Calculated properties

an extra Na atom in amorphous HfO2, charge +1, mean over cells' lowest sites | r2SCAN meta-GGA (remark: a learned potential made the glass) | Na Bader charge 0.87 e | net spin moment 0.0 Bohr magnetons
ScAl (space group Pm-3m), Na on Al's site | r2SCAN meta-GGA | net Bader charge of sodium 0.68 e | Na site moment, m(Na) 0 Bohr magnetons | relaxation volume ΔV_rel 10.4 Å³ | d_min(Na-Sc) 2.95 Å | d_min(Na-Al) 3.33 Å